Calculations on LiHgPO4 (Pnma) with r2SCANh, of the electrons alone, at long wavelengths yield a birefringence of 0.094 and a refractive index of 1.795.
With r²SCAN, we obtain for the cesium palladium selenide Cs2Pd3Se4 (Fmmm) a lattice thermal conductivity in its best direction at 300 K by the Boltzmann equation in r2SCAN of 2.25 W/(m K).
With harmonic phonons (r2SCAN+U, with PBEsol+U's Born charges), we obtain for Gd2W4O15 (P21/c) a lowest optical phonon at Γ (negative if imaginary) by r2SCAN+U of 41 cm⁻¹, a highest phonon at Γ without the LO shift by r2SCAN+U of 1008 cm⁻¹, a lowest phonon among the waves that double the cell (negative if imaginary) by r2SCAN+U of 30 cm⁻¹, a most imaginary phonon (negative, or 0 if there is none) by r2SCAN+U of 0 cm⁻¹, a top of the phonon spectrum by r2SCAN+U of 1010 cm⁻¹ and a mean phonon frequency by r2SCAN+U of 375 cm⁻¹.
Calculations on byströmite (magnesium antimonate) with r²SCAN yield a calculated Kane energy of the transition across the least direct gap of 0.00 eV.
With r²SCAN, we obtain for the (001) surface of Mg7Pt2Au2 (Imm2) a surface energy of 1.01 J/m².
With r2SCAN with independent particles and HSE06's gap, where absorption reaches 1 per μm, we obtain for chalcopyrite BeGeP2 (remark: by direct transitions alone, 1.27 eV above the indirect gap) a photon energy at which absorption reaches 1 per μm of 2.87 eV.
Calculations on AgCu2SbTe4 (I-42m) with r2SCAN+rVV10 yield a formation energy of -0.05 eV per atom.
Calculations on CoRuS4 (P21/c) with r²SCAN yield a net magnetic moment of 0.17 μB per atom.
With r²SCAN, we obtain for Ag1 Al3 As2 Te2 (P-4m2) a static dielectric constant of 9.9.
Calculations on magnesium orthotellurate (Mg3TeO6) (R-3) (temperature: 300) with Boltzmann equation in PET-MAD, on a structure that the potential relaxed and DFT didn't yield a share of the lattice thermal conductivity that is tunnelling between modes at 300 K by the Boltzmann equation in a learned potential of 7.72 %, a share of the heat-carrying phonons' scattering that is by four-phonon collisions at 300 K by the Boltzmann equation in a learned potential of 5.0 %, a free path beyond which half of the heat is carried at 300 K by the Boltzmann equation in a learned potential of 37.3 nm, a lattice thermal conductivity along a at 300 K by the Boltzmann equation in a learned potential of 8.21 W/(m K), a lattice thermal conductivity along b at 300 K by the Boltzmann equation in a learned potential of 8.21 W/(m K) and a lattice thermal conductivity along c at 300 K by the Boltzmann equation in a learned potential of 7.26 W/(m K).
Calculations on Ti3GeO8 (C222) with HSE yield a lattice thermal conductivity in its best direction at 300 K by the Boltzmann equation in HSE06 of 13.18 W/(m K).
With the bands' velocities (r2SCAN, with PBEsol's spin-orbit correction), we obtain for Y3Pd2Au3 (P4/mmm) (spin-orbit: if heavy) a plasma energy in r2SCAN of 3.97 eV.